Computed values

[LAK on r2SCAN geometries] low-density amorphous structure of InGaZnO₄ at 5.53 grams per cubic centimetre, O atom (bonded to 1 In, 1 Ga and 1 Zn; 3.09 Å from the defect) at an O vacancy (charge +2; the missing O was bonded to 1 In and 2 Ga; nearest metals In at 2.3 Å, Ga at 2.5 Å, Zn at 2.9 Å, Ga at 3.1 Å and Ga at 3.5 Å) (remark: such values missed their lab check; a learned potential made the glass; the sign means little, as η is near 1): quadrupole coupling C_Q of ¹⁷O = 4.36 MHz
[PBEsol on r2SCAN geometries] HfN (Fm3̄m), Al impurity, rich limits set by the pure elements or spontaneous vacancies, ignoring other compounds (remark: not checked against measurements): equilibrium activation energy of diffusion as an interstitial, from its most stable site (Hf-rich) = 9.56 eV, equilibrium activation energy of diffusion as an interstitial, from its most stable site (N-rich) = 11.46 eV
[DD-r2SCAN] rutile GeO₂, (As_Ge–V_Ge) defect complex, in its lowest form at each charge (remark: not checked against measurements): relaxation volume (charge -3, Fermi level at the valence band top) = 5.7 Å³, relaxation volume (charge -3, Fermi level at the conduction band bottom) = -19.4 Å³, slope of the formation energy with tensile biaxial strain in the (001) plane (charge -3, Fermi level at the valence band top) = -199 meV/%, slope of the formation energy with tensile strain under uniaxial stress along [100] (charge -3, Fermi level at the valence band top) = -52 meV/%
[transition-state theory on CCSD(T)//PBE0-D3(BJ)] the gas-phase reaction SiH3(NiPr2) → SiH2 + HNiPr2 (remark: not checked against measurements): log10 of the high-pressure rate constant in s⁻¹ (200 °C) = -17.2, log10 of the high-pressure rate constant in s⁻¹ (300 °C) = -11.9, log10 of the high-pressure rate constant in s⁻¹ (400 °C) = -8.2
[r2SCAN on r2SCAN+rVV10 geometries] substrate-free HfO₂ film 8 cation layers thick, cut parallel to the (110) plane of the tetragonal P42/nmc crystal, indexed on a 3.6 × 3.6 × 5.2 Å cell, with 2 × (O replaced by 2 F) on each face per 26 Å² cell (remark: not checked against measurements): energy of the crystal that it was cut from relative to the bulk monoclinic (P21/c) phase = 147.5 meV per cation
[DFT (LDA)] rutile-phase TiO₂ containing 3 Ga and 3 Ta in place of Ti atoms per 8 formula units, one quasi-random cell, stress-free, space group Imm2, the ideal rutile cell's axes a ≤ b, single domain at 0 K and fixed strain (remark: the same calculation in r2SCAN+rVV10 missed its lab check; undoped rutile TiO2 comes out much too soft): lowest principal static permittivity = 31.1, middle principal static permittivity = 41.5, highest principal static permittivity = 60.8
[r2SCAN+rVV10] bare TiN(100), F atom (bonded to Mo; 2.7 Å above the adsorbate-free surface's top heavy atom) of intact adsorbed MoF6, coverage 0.86 per nm²: bond length F-Mo = 1.90 Å
[HSE06-D3(BJ)//r2SCAN+rVV10] (0001) LaF₃, reaction La* + CO(g) → La(CO)* at a top La atom (originally bonded to 9 F), 1.33 nm² cell (remark: not checked against measurements): reaction energy of the ligand's uptake = -0.35 eV
[optB88-vdW//rev-vdW-DF2] the reaction AlH(CH3)2Cl* → AlH(CH3)Cl* + CH3* on Al/Ni-terminated NiAl(110) (remark: the same calculation in rev-vdW-DF2 missed its lab check; an earlier saddle may be higher): activation barrier from the adsorbed reactant = 0.53 eV
[ωB97M-V/C-PCM//B3LYP-D4] oxidation of the Ge–Si bond in Ge(SiH₃)(OH)₂-SiH₃ (a cluster model of SiGe) by aqueous H₂O₂ in the presence of HF, 3 further explicit waters, etchant at 1 mol/L, its parts already together, multistep oxidation (remark: this method missed its lab check; the change with temperature is unreliable; ωB97M-V's barriers for Ge and SiGe are far above those from measured etch rates): log10 of the Eyring rate per bond in s⁻¹ (80 °C, 1 mol/L of preassociated etchant) = 2.0
[DFT-r2SCAN] rock-salt ZrN (Fm3̄m), In_Zr center (remark: not checked against measurements): isotropic principal value of the elastic dipole (positive if it expands the crystal) = 2.9 eV
[PBEsol on HSE06 geometries] amorphous HfO2 on amorphous InGaZn4O7, O vacancy with added 2 H (charge +4; 1.2 Å into the amorphous InGaZn4O7 from the interface; nearest its centre are O at 1.4 Å, H at 1.7 Å and Zn at 2.0 Å) in a stack (remark: atoms' shifts narrowly missed their lab check; one small model of the interface; includes a wider rearrangement of the stack; the passivant doesn't stay bonded at the defect): initial-state O 1s binding-energy shift caused by the defect (one atom 1.4 Å from the defect's centre) = 1.81 eV, initial-state Zn 2p binding-energy shift caused by the defect (one atom 2.0 Å from the defect's centre) = 0.52 eV, initial-state Hf 4f binding-energy shift caused by the defect (one atom 2.4 Å from the defect's centre) = 0.67 eV, initial-state O 1s binding-energy shift caused by the defect (one atom 2.4 Å from the defect's centre) = 0.80 eV, initial-state O 1s binding-energy shift caused by the defect (one atom 2.5 Å from the defect's centre, the lower in value of 2 sorts there) = 0.03 eV, initial-state O 1s binding-energy shift caused by the defect (one atom 2.5 Å from the defect's centre, the higher in value of 2 sorts there) = 0.69 eV
[r2SCAN+rVV10 on rescaled r2SCAN geometries] W₂C (P3̄1m), H interstitial migration (remark: not checked against measurements; reaching this path from the most stable site may cost more): migration barrier for diffusion in three dimensions (without zero-point energy) = 0.98 eV, migration barrier for diffusion in three dimensions (with zero-point energy from r2SCAN) = 1.09 eV
[harmonic transition-state theory on r2SCAN+rVV10//rev-vdW-DF2] SiCl* ⟶ Cl* + Si* dissociation on the Si-terminated (101̄2) facet of NbSi₂ (remark: the same calculation in rev-vdW-DF2 missed its lab check on barriers): log10 of the forward rate constant in s⁻¹ (200 °C) = 3.1, log10 of the forward rate constant in s⁻¹ (300 °C) = 4.8, log10 of the forward rate constant in s⁻¹ (400 °C) = 5.9, log10 of the backward rate constant in s⁻¹ (300 °C, per site at unit coverages) = 4.2
[ωB97M-V//ωB97X-D3(BJ)] the gas-phase dissociation Co(tmeda) → Co + tmeda, tmeda: tetramethylethylenediamine (remark: not checked against measurements; a ground state's spin is unsure): bond dissociation energy at 0 K = 1.08 eV
[transition-state theory on rev-vdW-DF2//r2SCAN+rVV10] non-crystalline Si₃N₄ with 4.3 surface NH₂ and 4.3 surface NH per square nanometer, (1,3-cyclohexadiene)(p-cymene)ruthenium adsorbed on a full inhibitor layer of acetic acid (bound by AcOH + NH2* → C2H3O2* + NH3; 4.3 per nm²), 1.16 nm² cell, gas at 10 Pa (remark: not checked against measurements; one patch of a glass that a learned potential made; the slab has a lower form; with estimated vibrations): log10 of the equilibrium fractional coverage by the intact molecule, ignoring reactions (250 °C) = -7.7